According to r2SCAN+rVV10, the band of the O-H stretch of OH bonded to La and Si (one mode per cell) at the reacting site before the step La-O-H* + HfCl4 → La-O-HfCl3* + HCl (earlier: LaCp3 binds at O-H and loses Cp as CpH, then H2O replaces the grafted group's Cp with OH, releasing CpH (twice)) on α-cristobalite SiO2(101) with 4.9 single silanols per nm² (1.6 nm² cell) (remark: not checked against measurements; other bonds also changed, which the equation doesn't show) has an IIR per cell (E ⊥ surface) of 8.5 km/mol.